DFT results

Zr4CoP (P4/mcc) | r²SCAN | σ_abs/V for a small spherical nanoparticle in water at λ = 400–700 nm: 14 μm²/μm³ | σ_abs/V for a small spherical nanoparticle in water at λ = 700–1350 nm: 4.7 μm²/μm³
Sr2Ni3IrAs4 (P-4m2) | r²SCAN | mean atoms-in-molecules (AIM) charge on Sr: 1.38 e | mean atoms-in-molecules (AIM) charge on Ni: -0.05 e | mean atoms-in-molecules (AIM) charge on Ir: -0.68 e | mean atoms-in-molecules (AIM) charge on As: -0.48 e
Al2VF9 (P-3m1) | r²SCAN+U | B/G: 1.89 | longitudinal speed of sound: 8.48 km/s | transverse speed of sound: 4.72 km/s | average elastic wave velocity vm: 5.26 km/s | T_Debye: 674 K | κ_min: 1.8 W/(m K)
GdAu2Si2 (I4/mmm) | r²SCAN | net magnetic moment μ: 0.0 Bohr magnetons per atom